| crystal | case | theory | remark | result |
|---|---|---|---|---|
| adsorbate-free Ir(111) surface | ordered monolayer of the phosphonic acid C6H6F9O3P (R-PO(OH)2 → RPO3H* + ½ H2, R = 1H,1H,2H,2H-perfluorohexyl) | optB88-vdW on rev-vdW-DF2 geometries | not checked against measurements; a thicker slab probably binds a little more strongly; a small difference, which magnifies errors | incremental reaction energy per added molecule (2.24 → 2.62 nm⁻², negative if exothermic) -2.7 eV; incremental reaction energy per added molecule (2.62 → 3.14 nm⁻², negative if exothermic) -3.0 eV |
| adsorbate-free Rh(111) surface | ordered monolayer of the phosphonic acid C11H23O3P (R-PO(OH)2 → RPO3H* + ½ H2, R = undec-10-enyl) | optB88-vdW on rev-vdW-DF2 geometries | not checked against measurements; a small difference, which magnifies errors | incremental reaction energy per added molecule (3.22 → 4.02 nm⁻², negative if exothermic) -3.0 eV; incremental reaction energy per added molecule (4.02 → 4.60 nm⁻², negative if exothermic) -2.2 eV |
| TiO2 (anatase, (101) surface, no adsorbates) | ordered monolayer of the phosphonic acid C11H23O3P (R-PO(OH)2 → RPO3H* + H*, R = undec-10-enyl, H* on a surface anion) | rev-vdW-DF2 | not checked against measurements; a small difference, which magnifies errors | incremental reaction energy per added molecule (2.58 → 3.45 nm⁻², negative if exothermic) -2.6 eV |
| adsorbate-free Ta(110) surface | ordered monolayer of the alkyne C14H26 (R-C≡CH → RCC* + ½ H2, R = dodecyl) | rev-vdW-DF2 | not checked against measurements; a small difference, which magnifies errors | incremental reaction energy per added molecule (3.72 → 4.35 nm⁻², negative if exothermic) -4.4 eV; incremental reaction energy per added molecule (4.35 → 5.21 nm⁻², negative if exothermic) -4.2 eV |
| pristine (100) face of TiN | ordered monolayer of the phosphonic acid C12H24F3O3P (R-PO(OH)2 → RPO3H* + ½ H2, R = 12,12,12-trifluorododecyl) | r2SCAN+rVV10 on rev-vdW-DF2 geometries | not checked against measurements; a small difference, which magnifies errors | incremental reaction energy per added molecule (3.20 → 3.74 nm⁻², negative if exothermic) -4.4 eV; incremental reaction energy per added molecule (3.74 → 4.48 nm⁻², negative if exothermic) -4.8 eV |
| bare GeO2(110) in the rutile structure | ordered monolayer of the amine C4H11N (R-NH2 → RNH2*, R = butyl) | r2SCAN+rVV10 on rev-vdW-DF2 geometries | not checked against measurements; sensitive to the slab's thickness; a small difference, which magnifies errors | incremental reaction energy per added molecule (2.80 → 3.74 nm⁻², negative if exothermic) -1.1 eV |
| bare (0001) surface of θ-TaN ending in an Ta layer | ordered monolayer of the carboxylic acid C19H38O2 (R-COOH → RCOO* + ½ H2, R = octadecyl) | optB88-vdW on rev-vdW-DF2 geometries | not checked against measurements; the uncoated surface has a lower, rebuilt form; a small difference, which magnifies errors; at one density or more, a carboxylate has bent over, and binds through its carbon too; at one density or more, a packing with broken molecules is lower, so the layer may not last | incremental reaction energy per added molecule (3.84 → 4.48 nm⁻², negative if exothermic) -4.8 eV |
| bare RuAl(110) | ordered monolayer of the phosphonic acid C12H27O3P (R-PO(OH)2 → RPO3H* + ½ H2, R = dodecyl) | rev-vdW-DF2 | not checked against measurements; r2SCAN+rVV10's magnetism here may be an artefact; a small difference, which magnifies errors | incremental reaction energy per added molecule (3.19 → 3.99 nm⁻², negative if exothermic) -2.4 eV |
| adsorbate-free Cu(100) surface | ordered monolayer of the sulfonic acid C6H6O3S (R-SO3H → RSO3* + ½ H2, R = phenyl) | optB88-vdW on rev-vdW-DF2 geometries | not checked against measurements; a small difference, which magnifies errors | incremental reaction energy per added molecule (3.94 → 4.51 nm⁻², negative if exothermic) -1.9 eV; incremental reaction energy per added molecule (4.51 → 5.26 nm⁻², negative if exothermic) -0.1 eV |
| Si(111), with one OH on each top Si atom | ordered monolayer of the aminosilane C16H37NSi (O-H* + R-SiMe2(NMe2) → O-SiMe2R* + HNMe2, R = dodecyl) | rev-vdW-DF2 | not checked against measurements; a small difference, which magnifies errors | incremental reaction energy per added molecule (2.23 → 2.61 nm⁻², negative if exothermic) -1.7 eV |
| adsorbate-free Ti(0001) surface | ordered monolayer of the carboxylic acid C5H10O2 (R-COOH → RCOO* + ½ H2, R = butyl) | BEEF-vdW on rev-vdW-DF2 geometries | not checked against measurements; r2SCAN+rVV10's magnetism here may be an artefact; a small difference, which magnifies errors; at one density or more, a carboxylate has bent over, and binds through its carbon too; at one density or more, without spin, though the layer may be magnetic | incremental reaction energy per added molecule (3.85 → 4.49 nm⁻², negative if exothermic) -4.2 eV; incremental reaction energy per added molecule (4.49 → 5.39 nm⁻², negative if exothermic) -1.6 eV |
| bare SnO2(110) in the rutile structure | ordered monolayer of the phosphonic acid C12H11O3P (R-PO(OH)2 → RPO3H* + H*, R = biphenyl-4-yl, H* on a surface anion) | optB88-vdW on rev-vdW-DF2 geometries | not checked against measurements; sensitive to the slab's thickness; a small difference, which magnifies errors; at one density or more, a proton has passed between the heads, so the equation gives their average form; at one density or more, protons moved, so the layer isn't quite the equation's product | incremental reaction energy per added molecule (2.33 → 3.11 nm⁻², negative if exothermic) -3.1 eV |